Calculated properties

With ωB97X-D3(BJ), we obtain for gas-phase ligand exchange between IrCl(CO)3 and Al(C2H5)3 to form Ir(C2H5)(CO)3 and Al(C2H5)2Cl a distance between the Ir and Cl atoms of the reacting bond in the first reactant of 2.33 Å, a MBO(Ir–Cl) for the reacting bond in the first reactant of 0.75, a Hirshfeld partial charge on the Ir atom of the first reactant of 0.00 e, a R_Al–C (reacting bond in reactant 2) of 1.96 Å, a MBO of the reacting Al–C bond in reactant 2 of 1.03 and a Hirshfeld atomic charge q(Al) in the second reactant of 0.57 e.